{"compound": "N-substituted o-HfO2 (Pca2₁, polar) with N on 6.25% of anion sites and compensating vacancies on 3.12% of O sites", "system": "uniform P → −P switching, O through the cation planes via Pbcm, unstressed Hf32O58N4 cell", "method": "DFT-PBEsol", "remark": "the same calculation in r2SCAN+rVV10 missed its lab check; real films switch at far lower fields", "forward intrinsic coercive field (maximum-slope estimate from the switching path) [MV/cm]": 22.8, "ideal coercive field from the steepest point of the switching energy profile, backward [MV/cm]": 20.1}
{"compound": "polar o-HfO2 with 6.25% of the cations replaced by Al and 1.56% of the O sites left vacant as compensation", "system": "(111) thin film, in-plane biaxial strain +1%, one Hf30Al2O63 quasirandom supercell, homogeneous ferroelectric switching along the Pbcm path in which O²⁻ penetrates the cation planes", "method": "DFT (LDA)", "remark": "the same calculation in r2SCAN+rVV10 missed its lab check; real films switch at far lower fields", "forward intrinsic coercive field (maximum-slope estimate from the switching path) [MV/cm]": 18.9, "ideal coercive field from the steepest point of the switching energy profile, backward [MV/cm]": 19.0}